Calculated properties

With DFT (r2SCAN), we obtain for Cu3Ge15O26 (100) [Cm] a surface energy of 0.31 J/m².